First-principles data

hybrid DFT (HSE06) gives Mn4Co3Ni in Amm2, #38 (at the lattice parameters of Ti4Co3Ni) a theoretical band gap of 0.00 eV.

M06-SX predicts that BaPbAu2As2 in P-3m1, #164 (biaxial ε∥ = +1.6%, (11-20) plane) has a theoretical band gap of 0.00 eV.

PBEsol+DMFT gives CdMnGe in P4/nmm (on the lattice of CdMnSi) a theoretical band gap of 0.00 eV.

hybrid DFT (HSE06) gives Fe6Co in R-3m (at 1.5 GPa) a theoretical band gap of 0.00 eV.